Calculations on a (11-20)-oriented surface of TiSiC2 (P3m1) (film thickness 6.5 Å) with RPBE (remark: doubtful: it includes the strain energy of another functional's geometry) yield a surface energy of 1.7 J/m². Calculations on a (001)-oriented surface of beta-Co (film thickness 14.0 Å) with PET-OMat-S (machine-learned potential) yield a surface energy of 2.6 J/m². In experiments on Co (Fm-3m), the mean surface energy is 2.282 J/m² (high temperature, near melting point). With DFT (PBEsol), we obtain for the (100) surface of HfTiGa2As2 (C2) (8.9 Å film) a surface energy of 1.4 J/m². With DFT (PBE), we obtain for a (001)-oriented surface of Hf2TaC3 (I4/mmm) (film thickness 13.7 Å) a surface energy of 1.7 J/m². Calculations on a (100)-oriented surface of PtPdGeSi (Pmn21) (film thickness 5.4 Å) with DFT (PBEsol) yield a surface energy of 1.5 J/m². With DFT (PBEsol), we obtain for a (100)-oriented surface of Si2CGe (Pmn21) (film thickness 10.2 Å) a surface energy of 1.1 J/m². Calculations on a (110)-oriented surface of Hf2ZrCN2 (I4mm) (film thickness 6.8 Å) with DFT (PBEsol) yield a surface energy of 1.8 J/m². Calculations on a (110)-oriented surface of Pb4SnSe5 (I4/mmm) (film thickness 6.1 Å) with DFT (PBEsol) (remark: doubtful) yield a surface energy of 0.2 J/m². Calculations on a (11-20)-oriented surface of 2H-ScCuO2 (film thickness 6.4 Å) with DFT (PBE) (remark: doubtful: it includes the strain energy of another functional's geometry) yield a surface energy of 1.0 J/m². Calculations on a (10-11)-oriented surface of Cu2Al3 (R-3m) (film thickness 4.9 Å) with r²SCAN+D3(BJ) (remark: doubtful: it includes the strain energy of another functional's geometry) yield a surface energy of 1.5 J/m². Calculations on a (010)-oriented surface of B27 TiSi (film thickness 9.1 Å) with r2SCAN meta-GGA yield a surface energy of 2.0 J/m². With DFT (PBE), we obtain for a (100)-oriented surface of LiC (Immm) (film thickness 9.1 Å) a surface energy of 0.5 J/m². With MACE-MPA-0 (machine-learned potential), we obtain for a (010)-oriented surface of SiC (Cm) (film thickness 7.0 Å) a surface energy of 1.2 J/m². In the lab, SiC (hexagonal, P63mc) shows a mean surface energy of 3 J/m². Calculations on a (110)-oriented surface of W6Mo (C2/m) (film thickness 13.0 Å) with DFT (PBEsol) yield a surface energy of 3.8 J/m². With DFT (PBEsol), we obtain for the (101) surface of LaNi2As2 (I4/mmm) (7.6 Å film) a surface energy of 1.1 J/m². With r2SCAN meta-GGA, we obtain for a (001)-oriented surface of NiCoB2 (P21/m) (film thickness 16.0 Å) a surface energy of 2.4 J/m².